DFT results

Q: What does PBEsol give for Li2FeO3 (C2/m) (+2% (001) biaxial strain, out-of-plane dimension fixed) (remark: doubtful: the average over energy may be far from the value at the Fermi level itself, and can even change the other way)?
A: The electron spin polarization in an energy window around EF is -99.31 %.

Q: What does PBEsol give for MnFeCo (I4mm) (uniaxially strained by -2% along [100]) (remark: doubtful)?
A: The electron spin polarization in an energy window around EF is 43.88 %.

Q: What does PBEsol give for Mn2FeCo (Immm) (+0.8% (001) biaxial strain)?
A: The electron spin polarization in an energy window around EF is 35.82 % and the average of the two in-plane principal stresses (tension taken as positive) is 3.359 GPa.

Task: estimate the r²SCAN result for cubic perovskite SRO.
Answer: electron spin polarization in an energy window around EF -65.97 %

Task: estimate the PBE result for InFeCrO4 (R3m).
Answer: electron spin polarization in an energy window around EF -54.63 % and maximum site-projected spin moment 3.712 Bohr magnetons

Task: estimate the r²SCAN result for Sr2ScReO6 (Fm-3m) (remark: doubtful).
Answer: electron spin polarization in an energy window around EF 99.13 % and maximum site-projected spin moment 1.555 Bohr magnetons

Q: What does WC give for Co8Si3Ge (Pm) (uniaxially strained by -3% along [010])?
A: The electron spin polarization in an energy window around EF is -4.87 % and the maximum site-projected spin moment is 0.247 Bohr magnetons.

Task: estimate the SCAN result for B2 cobalt aluminide (Pm-3m) (in the CoFe lattice) (remark: doubtful).
Answer: electron spin polarization in an energy window around EF 64.34 %

Task: estimate the revPBE result for SrCaRu2O6 (P4/mmm) (8 GPa).
Answer: electron spin polarization in an energy window around EF 4.87 %

Task: estimate the r²SCAN result for PtNiCu2 (Pmm2) (remark: doubtful).
Answer: electron spin polarization in an energy window around EF -49.99 %

Task: estimate the r²SCAN result for CoRu (R-3m) (remark: not the ground state; doubtful).
Answer: electron spin polarization in an energy window around EF -13.39 % and maximum site-projected spin moment 1.819 Bohr magnetons

Q: What does PBEsol give for Cr4CN3 (Pm-3m) (remark: not the ground state; doubtful)?
A: The electron spin polarization in an energy window around EF is 30.10 %, the elastic stiffness constant C11 is 573.8 GPa, the elastic stiffness constant C12 is 153.2 GPa, the VRH Poisson's ratio is 0.302 and the longitudinal acoustic velocity (polycrystalline average) is 8.462 km s⁻¹.

Q: What does PBE give for CoAg2Al (P3m1) (5 GPa) (remark: doubtful)?
A: The electron spin polarization in an energy window around EF is -33.00 % and the maximum site-projected spin moment is 1.034 Bohr magnetons.

Task: estimate the PBE result for W4VN5 (I4/m) (at 3 GPa).
Answer: electron spin polarization in an energy window around EF 55.35 %

Q: What does PBEsol give for Ni2SeTe (P-3m1) (in the Cr2SeTe lattice)?
A: The electron spin polarization in an energy window around EF is 1.74 % and the maximum site-projected spin moment is 0.307 Bohr magnetons.

Q: What does PBEsol give for Li4Fe3CoO8 (R-3m) (uniaxially strained by -0.5% along [0001])?
A: The electron spin polarization in an energy window around EF is 0.60 % and the maximum site-projected spin moment is 3.576 Bohr magnetons.

Task: estimate the vdW-DF-cx result for a sheet of VSnS4 (in the VSnSe4 lattice) (remark: doubtful).
Answer: electron spin polarization in an energy window around EF 62.98 % and maximum site-projected spin moment 0.792 Bohr magnetons

Q: What does r²SCAN give for Pb2SnRuO6 (P4/mmm)?
A: The electron spin polarization in an energy window around EF is -88.25 %.

Task: estimate the PBE result for VNbO4 (I-4m2) (remark: doubtful: differences from other cells or methods may come from unequal k-meshes, smearings or other settings).
Answer: electron spin polarization in an energy window around EF 89.47 %

Q: What does PBEsol give for C14 Laves phase Fe2Nb (remark: doubtful: the average over energy may be far from the value at the Fermi level itself, and can even change the other way)?
A: The electron spin polarization in an energy window around EF is 0.97 %.

Task: estimate the PBEsol result for PbRu2ZrO6 (P4/mmm).
Answer: electron spin polarization in an energy window around EF -40.66 % and maximum site-projected spin moment 0.300 Bohr magnetons

Task: estimate the PBEsol result for Ba2PrSbO6 (Fm-3m) (+0.8% biaxial strain in the (110) plane).
Answer: electron spin polarization in an energy window around EF 100 %, maximum site-projected spin moment 1.803 Bohr magnetons, strain-induced change in total energy 1.234 meV atom⁻¹ and average of the two in-plane principal stresses (tension taken as positive) 1.750 GPa

Task: estimate the PBE result for a sheet of VPBr (both in-plane lattice constants changed by -1%) (remark: doubtful).
Answer: electron spin polarization in an energy window around EF -31.59 %

Task: estimate the PBE result for L12 Fe3Ni (3 GPa) (remark: doubtful).
Answer: electron spin polarization in an energy window around EF -63.72 %